Calculated properties

Crystal & Space group & Method & Magnetic moment [μB/atom] \\
\hline
Rb1 S2 Sb1 & P-1, triclinic & r2SCAN & 0.00 \\